DFT results

[ωB97X-D3(BJ)] gas-phase reaction Mo(MeCp)(CO)2(NO) + Si(OH)4 → Mo(OSi(OH)3)(CO)2(NO) + MeCpH, second reactant: a molecular model of a silanol, in a model with no Si-H; surface modeled: silica; MeCpH: 1-methylcyclopentadiene (remark: the new group bends back onto the metal, which a surface may not allow): reaction entropy at 298 K and 1 bar = 8.3 J/(mol K), zero-point contribution to the reaction enthalpy = -0.2 kJ/mol
[ωB97X-D3(BJ)] gas-phase reaction MoF6 + Si(OH)(NH2)3 → Mo(OSi(NH2)3)F5 + HF, second reactant: a molecular model of a silanol on nitride; surface modeled: silicon nitride: reaction entropy at 298 K and 1 bar = -23.3 J/(mol K), zero-point contribution to the reaction enthalpy = -5.5 kJ/mol
[ωB97X-D3(BJ)] gas-phase oxygen transfer Pt(CH3)2(cod) + N2O → PtO(CH3)2(cod) + N2, cod: 1,5-cyclooctadiene (remark: a species has a lower, rearranged form): reaction entropy at 298 K and 1 bar = 0.0 J/(mol K), zero-point contribution to the reaction enthalpy = -3.2 kJ/mol
[ωB97X-D3(BJ)] protolysis reaction TiI4(g) + HN(CH3)2(g) → Ti(N(CH3)2)I3(g) + HI(g): reaction entropy at 298 K and 1 bar = 2.3 J/(mol K), zero-point contribution to the reaction enthalpy = -15.1 kJ/mol
[ωB97X-D3(BJ)] Ru(CO)3 + NH3 → RuH(NH2)(CO)3 (gas phase, oxidative addition): reaction entropy at 298 K and 1 bar = -158.4 J/(mol K), zero-point contribution to the reaction enthalpy = 3.8 kJ/mol
[ωB97X-D3(BJ)] protolysis reaction WF6(g) + (CH3)3CNH2(g) → W((CH3)3CNH)F5(g) + HF(g): reaction entropy at 298 K and 1 bar = -11.9 J/(mol K), zero-point contribution to the reaction enthalpy = -8.2 kJ/mol
[ωB97X-D3(BJ)] gas-phase conversion of Rh(CH2CHCH2)3 to Rh(CH2CHCH2)2(SiH3) via silylation by Si2H6 with release of SiH3CH2CHCH2: reaction entropy at 298 K and 1 bar = 31.1 J/(mol K), zero-point contribution to the reaction enthalpy = 0.9 kJ/mol
[ωB97X-D3(BJ)] the gas-phase abstraction TaF5 + CH3 → TaF4 + CH3F: reaction entropy at 298 K and 1 bar = 17.8 J/(mol K), zero-point contribution to the reaction enthalpy = 17.8 kJ/mol